Compound	Symmetry	Case	Theory	Remark	Result
monoclinic C4H3OsO4P	Cc	on the lattice of C4H3FeO4P	rVV10	doubtful: two programs disagree under rVV10	mh* (harmonic average over directions) 3.668 m0
orthorhombic Zn2CdSe3	Cmc2_1	-	r²SCAN	-	mh* (harmonic average over directions) 0.315 m0
RbScS2	P63/mmc	on the lattice of CsScS2	GGA-PBEsol	-	mh* (harmonic average over directions) 0.558 m0
hexagonal Li2Ba2AsBi	P-6m2	on the lattice of Li2Ba2SbBi	GGA-PBEsol	-	mh* (harmonic average over directions) 0.186 m0
triclinic AlPTe2Se2	P1	-	HSE06	doubtful	mh* (harmonic average over directions) 0.765 m0
B2NP	Pmn21	-	WC	doubtful: the gap is so narrow that the bands may be inverted	mh* (harmonic average over directions) 0.372 m0
AuRhO2	R-3m	-	GGA-PBEsol	-	mh* (harmonic average over directions) 2.239 m0; Voigt–Reuss–Hill shear modulus 49.84 GPa; Hill Young's modulus EH 137.7 GPa; C11 253.8 GPa; C12 126.0 GPa; C13 166.4 GPa
hexagonal PbHOBr	P6_3mc	-	GGA-PBEsol	-	mh* (harmonic average over directions) 1.718 m0; Voigt–Reuss–Hill shear modulus 11.97 GPa; Hill Young's modulus EH 32.74 GPa; C11 56.23 GPa; C12 35.65 GPa
rhombohedral Ba3Sc4O9	R3	on the lattice of Sr3Sc4O9	GGA-PBEsol	-	mh* (harmonic average over directions) 1.171 m0
monoclinic Ag2YGaGeO6	C2	-	r²SCAN	-	mh* (harmonic average over directions) 1.693 m0; median optical excitation energy 7.909 eV
rhombohedral Li7TaO6	R3	+1.5% shear strain between [11-20] and [1-100]	GGA-PBEsol	-	mh* (harmonic average over directions) 1.147 m0; energy relative to the unstrained structure 0.326 meV per atom; τ 0.759 GPa
tetragonal MgZnC	P4_222	-	mBJ	-	mh* (harmonic average over directions) 0.301 m0; median optical excitation energy 4.908 eV
Ca2CdTe3	Immm	-	mTASK	-	mh* (harmonic average over directions) 0.434 m0
BaSrRhH5	Imm2	-	EV93	-	mh* (harmonic average over directions) 5.250 m0
Cs3SbF6	R3	on the lattice of Rb3SbF6	r²SCAN	-	mh* (harmonic average over directions) 3.897 m0
NaCuS	P63/mmc	-	GGA-PBEsol	-	mh* (harmonic average over directions) 0.174 m0